First-principles data

H interstitial defect in the vicinity of the monoclinic HfO2(001)/a-SiO2 interface, 4.7 Å from interface 1 on the monoclinic HfO2 side, bound to 1 O in charge state +1 and 3 Hf in charge state -1 / hybrid DFT (HSE06) (remark: one site in one model; a metastable level; the H stays a proton, with its electrons on the stack's own atoms; this method missed its lab check; includes rebonding) / vertical level above valence band of monoclinic HfO2 (charge -1 to 0) 0.96 eV / relaxation energy after the vertical transition (charge -1 to 0) 1.78 eV / mass-weighted displacement ΔQ between the charge states (0/-1) 6.7 amu^½ Å